First-principles data

K2LiMoCl6 in R-3m by r²SCAN+U+rVV10 => energy above hull 14 meV/atom, density 2.67 g/cm³